{"compound": "SrLi₄N₂ (110)", "space_group": "I4₁/amd", "system": "4.0 Å film", "method": "WC", "surface energy per unit area [J/m2]": 1.6}